Computed values

According to HSE06 hybrid DFT, As on Si's site next to Zn on Si's site in diamond cubic Si (space group Fd-3m) (charge 0, spin 1/2, about Cs symmetry, nucleus: As with 3 Si at 2.39 Å and 1 Zn at 2.45 Å, part of the defect, 3.93 Å from the atom with the most spin) (remark: the isotropic part lacks core polarization; in a test radical the isotropic part was over 25% off the all-electron value) has a Fermi contact hyperfine constant of ⁷⁵As of -21.8 MHz and a b(⁷⁵As) (anisotropic hf term, A∥ = a + 2b) of 2.10 MHz. According to PBEsol on HSE06 geometries, interstitial C in zinc-blende GaAs (space group F-43m) (charge 0, spin 1, about Cs symmetry, nucleus: As with 4 Ga at 2.43 to 2.45 Å, 3.48 Å from the atom with the most spin, mean of 4 alike) (remark: the isotropic part lacks core polarization; in a test radical the isotropic part was over 25% off the all-electron value) has a Fermi contact hyperfine constant of ⁷⁵As of 34.7 MHz and a b(⁷⁵As) (anisotropic hf term, A∥ = a + 2b) of 5.51 MHz. At the HSE06 hybrid DFT level, an arsenic dopant on a silicon site in β-Si3N4 (space group #176) (charge -2, spin 1/2, about C1 symmetry, nucleus: As with 2 N at 1.88 to 1.91 Å, part of the defect and with the most spin) (remark: this charge is never the stable one; the isotropic part lacks core polarization; in a test radical the isotropic part was over 25% off the all-electron value) shows a Fermi contact hyperfine constant of ⁷⁵As of 126 MHz and a b(⁷⁵As) (anisotropic hf term, A∥ = a + 2b) of 248 MHz. At the DD-PBE0 on HSE06 geometries level, a pair made of a carbon dopant on a silicon site and an arsenic dopant on a silicon site in low quartz (SiO2) (charge 0, spin 1/2, about C1 symmetry, nucleus: As with 4 O at 1.73 to 1.90 Å, part of the defect and with the most spin) (remark: this charge is never the stable one; the isotropic part lacks core polarization) shows a Fermi contact hyperfine constant of ⁷⁵As of 4035 MHz and a b(⁷⁵As) (anisotropic hf term, A∥ = a + 2b) of 99.0 MHz. At the DD-PBE0 on HSE06 geometries level, an arsenic dopant on an oxygen site in m-HfO2 (charge +2, spin 1/2, on the O site with 3 Hf at a mean 2.08 Å, about C1 symmetry, nucleus: As with 1 O at 1.91 Å and 3 Hf at 2.56 to 2.83 Å, part of the defect and with the most spin) (remark: this charge is never the stable one; the isotropic part lacks core polarization) shows a Fermi contact hyperfine constant of ⁷⁵As of 174 MHz and a b(⁷⁵As) (anisotropic hf term, A∥ = a + 2b) of 211 MHz.